Simulation summary

TaMoSe₄ (Pm, no. 6), 2D sheet, 2L by r2SCAN+D3(BJ) -> cleavage energy 0.51 J m-2
W₂MoS₄Te₂ (Cm, no. 8), 2D sheet, 2L by HSE06+D3 -> cleavage energy 0.46 J m-2
CdGeBr₄ (C2/m, no. 12), 2D sheet, 2L by r2SCAN+rVV10 -> cleavage energy 0.21 J m-2
Y₂CI₂ (P3̄m1, no. 164), 2D sheet, 2L by SevenNet-l3i5+D3(BJ) (machine-learned potential) -> cleavage energy 0.33 J m-2